Computed values

[r²SCAN] Mo (Im-3m), under a constant hydrostatic pressure of 4 GPa, in tension along [100], other stresses relaxed, stress and strain counted from the hydrostatic state: lateral strain normal to both the tensile axis and [010] at 15% elongation = -4.2 %
[r²SCAN] Ir (iridium) (Fm-3m, no. 225), uniaxial tension along [111] superimposed on a constant hydrostatic tensile stress of 2 GPa, other stress components relaxed, stress and strain relative to the hydrostatic state (remark: past the first instability in r2SCAN): lateral strain normal to both the tensile axis and [1-10] at 22.5% elongation = -3.1 %
[r²SCAN] Si (silicon) (Fd-3m, no. 227), ordered alloy formed by replacing 1 out of every 16 Si atoms with In, electrically neutral F-43m cell of Si15In, tensile test along [111], fully relaxed apart from the imposed strain: transverse strain along [1-10] at 15% tensile strain = -2.2 %, transverse strain along [1-10] at 17.5% tensile strain = -2.5 %, transverse strain along [1-10] at 18.8% tensile strain = -2.7 %, transverse strain along [1-10] at 20% tensile strain = -3.1 %
[r²SCAN] NiAl (nickel monoaluminide) (Pm-3m, no. 221), uniaxial tension along [111] superimposed on a constant hydrostatic tensile stress of 2 GPa, other stress components relaxed, stress and strain relative to the hydrostatic state: transverse strain along [1-10] at 1% tensile strain = -0.2 %, transverse strain along [1-10] at 2.5% tensile strain = -0.5 %, transverse strain along [1-10] at 5% tensile strain = -1.0 %, transverse strain along [1-10] at 7.5% tensile strain = -1.4 %, transverse strain along [1-10] at 10% tensile strain = -1.9 %
[r²SCAN] MgO (Fm-3m), in tension along [110], other stresses relaxed: transverse strain along [001] at 1% tensile strain = -0.3 %, transverse strain along [001] at 2.5% tensile strain = -0.7 %, transverse strain along [001] at 5% tensile strain = -1.5 %, transverse strain along [001] at 7.5% tensile strain = -2.2 %, transverse strain along [001] at 10% tensile strain = -2.9 %, transverse strain along [001] at 12.5% tensile strain = -3.6 %
[r²SCAN] Ge (germanium) (Fd-3m, no. 227), [111] tensile test at a constant confining pressure of 4 GPa, other stresses relaxed, stress and strain measured from the hydrostatically compressed state: lateral strain normal to both the tensile axis and [1-10] at 1% elongation = -0.2 %, lateral strain normal to both the tensile axis and [1-10] at 2.5% elongation = -0.4 %, lateral strain normal to both the tensile axis and [1-10] at 5% elongation = -0.8 %, lateral strain normal to both the tensile axis and [1-10] at 7.5% elongation = -1.0 %, lateral strain normal to both the tensile axis and [1-10] at 10% elongation = -1.3 %, lateral strain normal to both the tensile axis and [1-10] at 12.5% elongation = -1.5 %
[r²SCAN] Si3N4 (silicon nitride) (P63/m, no. 176), β-Si3N4 type, [2-1-10] tension, other stress components relaxed: transverse strain along [0001] at 1% tensile strain = -0.1 %, transverse strain along [0001] at 2.5% tensile strain = -0.3 %, transverse strain along [0001] at 5% tensile strain = -0.5 %, transverse strain along [0001] at 7.5% tensile strain = -0.6 %, transverse strain along [0001] at 10% tensile strain = -0.7 %, transverse strain along [0001] at 12.5% tensile strain = -0.8 %
[r2SCAN+rVV10] C (carbon) (P63/mmc, no. 194), graphite-like structure, [10-10] tensile loading, zero lateral and shear stresses: transverse strain along [-12-10] at 1% tensile strain = -0.2 %, transverse strain along [-12-10] at 2.5% tensile strain = -0.4 %, transverse strain along [-12-10] at 5% tensile strain = -0.7 %, transverse strain along [-12-10] at 7.5% tensile strain = -1.0 %, transverse strain along [-12-10] at 10% tensile strain = -1.1 %, transverse strain along [-12-10] at 12.5% tensile strain = -1.3 %